First-principles data

| Crystal | System | Theory | Remark | Result |
|---|---|---|---|---|
| the aqueous equilibrium [GeF2(OH)4]²⁻ + HF ⇌ [GeF3(OH)3]²⁻ + H2O | - | ωB97M-V/SMD//B3LYP-D4 with 12 explicit outer waters | not checked against measurements, and ωB97M-V/SMD's mean absolute error on binding constants is 1.8 log units | log10 equilibrium constant (25 °C) 7.0; ΔG° of reaction at 25 °C -40.0 kJ mol⁻¹ |
| reaction [TaO(OH)<sub>3</sub>(H<sub>2</sub>O)<sub>2</sub>] + C<sub>3</sub>H<sub>7</sub>NO<sub>2</sub> ⇌ [TaO(C<sub>3</sub>H<sub>7</sub>NO<sub>2</sub>)(OH)<sub>3</sub>(H<sub>2</sub>O)] + H<sub>2</sub>O in aqueous solution | ligand, in any protonation state: L-alaninate | DLPNO-CCSD(T)/CBS//B3LYP-D4 plus ωB97M-V/SMD solvation with no outer waters | not checked against measurements, and ωB97M-V/SMD's mean absolute error on binding constants is 8.1 log units | log10 equilibrium constant (25 °C) 3.4 |
| the aqueous equilibrium [Ti(OH)4(H2O)2] + NH2OH ⇌ [Ti(NH2O)(OH)3(H2O)] + 2 H2O | ligand, in any protonation state: hydroxylamine | PBE0-D3(BJ)/SMD//B3LYP-D4 with no outer waters | not checked against measurements, and ωB97M-V/SMD's mean absolute error on binding constants is 8.1 log units | log10 equilibrium constant (25 °C) 9.0 |
| aqueous ligand exchange reaction [SnF<sub>2</sub>(OH)<sub>4</sub>]²⁻ + HF → [SnF<sub>3</sub>(OH)<sub>3</sub>]²⁻ + H<sub>2</sub>O | - | LC-ωPBE-D3(BJ)/SMD//B3LYP-D4 with no outer waters | not checked against measurements, and ωB97M-V/SMD's mean absolute error on binding constants is 8.1 log units | log10 equilibrium constant (25 °C) 10.6 |